First-principles data

Q: What does r2SCAN give for Cl occupying the oxygen site in amorphous 1:1:2 In-Ga-Zn oxide (charge +1, as a chloride ion, with Cl bonded to In at 2.50 Å, In at 2.56 Å, Zn at 2.63 Å) (remark: a learned potential made the glass)?
A: The highest harmonic wavenumber of the defect's atoms, with the host held is 267 cm-1 and the Bader charge of that Cl is -0.65 e.

Q: What does r2SCAN give for Cl on O's site in amorphous Ga2O3 (charge +1, as a chloride ion, with Cl bonded to Ga at 2.30 Å, Ga at 2.35 Å) (remark: a learned potential made the glass)?
A: The highest harmonic wavenumber of the defect's atoms, with the host held is 329 cm-1 and the Bader charge of that Cl is -0.64 e.